Simulation summary

With r2SCAN, we obtain for hexagonal As3 C1 V5 (P6_3/mcm, No. 193) a free-carrier plasma frequency of 2.11 eV, a r.m.s. Fermi speed of 1.96 ×10⁵ m/s, a resistivity–mean free path product (ρλ) of 23.7 ×10⁻¹⁶ Ω m², a minimum unscreened plasma frequency of 1.84 eV, a ħω_p (max) of 2.57 eV and a ρλ product along the best axis of 17.7 ×10⁻¹⁶ Ω m².
With r2SCAN+U, we obtain for wolframite-type MnMoO4 (P2/c, No. 13) a m*_DOS (electrons) of 3.5 m_0, a N_c at room temperature of 1.7e+20 cm⁻³, a splitting between the lowest CB and the next like-spin CB of 0.05 eV, a hole effective mass of 4.6 m_0, a density-of-states mass m_d* for holes of 9.0 m_0 and a VB effective density of states at room temperature of 6.8e+20 cm⁻³.
Calculations on hexagonal Cu2 Ge1 Si1 Y2 (P-6m2, No. 187) with r2SCAN yield a silicon electric field gradient (V_zz) of 0.09 ×10²¹ V/m² and an electric field gradient asymmetry η at the silicon nucleus of 0.00.
With r2SCAN+rVV10, we obtain for triclinic C10H9BrO2 (P-1, No. 2) a formation energy from the elements of -0.18 eV/atom.
With r2SCAN, we obtain for orthorhombic Cu2 S6 Ta3 (Cmc2_1, No. 36) a d_NN(Cu–S) of 2.19 angstrom and a d_NN(Ta–S) of 2.45 angstrom.
With r2SCAN, we obtain for tetragonal Cu1 Nb3 (P4/nmm, No. 129) a computed energy gap of 0.00 eV.
Calculations on Sc2Co5CuB2 (P4/mbm) with r2SCAN yield a 3d orbital population per Sc atom (occupied states) of 2.0, a normalized first moment of the occupied Sc 3d projected density of states about E_F of -2.40 eV, a 3d orbital population per Co atom (occupied states) of 7.9, a normalized first moment of the occupied Co 3d projected density of states about E_F of -1.88 eV, a 3d orbital population per Cu atom (occupied states) of 9.7 and a normalized first moment of the occupied Cu 3d projected density of states about E_F of -2.92 eV.
With r2SCAN+rVV10, we obtain for trigonal As1 Cr2 Te6 (P-31m, No. 162) a d_NN(Cr–Te) of 2.71 angstrom and a d_NN(As–Te) of 2.88 angstrom.
With r2SCAN, we obtain for trigonal In1 O3 Si1 (P-31m, No. 162) a shear modulus of 55.8 GPa, a tensile modulus of 147 GPa, a lateral contraction ratio ν of 0.32, a theoretical density of 4.75 g/cc, a bulk modulus B of 130 GPa and a universal anisotropy factor A_U of 2.8.
With r2SCAN+U shifted to the HSE06 gap, we obtain for trigonal Fe1 K1 O8 S2 (P-3, No. 147) a refractive index in the long-wavelength limit of 1.69, an electronic dielectric constant of 2.85, a refractive index at a wavelength of 589 nm of 1.73, a Δn(λ → ∞) of 0.010, a birefringence Δn at 589 nm of 0.010 and a V_d of 20. Measurements on Fe1 K1 O8 S2 (yavapaiite, C2/m) find a refractive index of 1.698 (at 589 nm, greatest principal value).
Calculations on Ba2Mg4GaSi3 (P-4m2) with r2SCAN yield a reflectivity for light of wavelength 450 nm of 47 %, a reflectivity for light of wavelength 550 nm of 41 %, a reflectivity for light of wavelength 633 nm of 37 % and a reflectivity for light of wavelength 650 nm of 37 %.
With HSE06, we obtain for monoclinic FeF2·2H2O (C2/m, No. 12) a computed E_g^dir of 3.84 eV.
With r2SCAN, we obtain for hexagonal As1 Pd1 Sr1 (P-6m2, No. 187) a density of states at the Fermi energy of 0.52 per eV per atom.
Calculations on rhombohedral Ni2 Rh1 Sn4 (R-3m, No. 166) with r2SCAN yield a free-carrier plasma frequency of 5.86 eV, a r.m.s. Fermi speed of 8.24 ×10⁵ m/s, a resistivity–mean free path product (ρλ) of 12.0 ×10⁻¹⁶ Ω m², a minimum unscreened plasma frequency of 4.08 eV, a ħω_p (max) of 6.58 eV and a ρλ product along the best axis of 9.63 ×10⁻¹⁶ Ω m².
With r2SCAN, we obtain for terlinguaite (Hg2OCl) a d_NN(Hg–O) of 2.03 angstrom and a d_NN(Hg–Cl) of 2.60 angstrom.
With r2SCAN+rVV10, we obtain for K2PdBr2Cl2 (Pmm2) a mean atomic volume of 30.2 A^3/atom.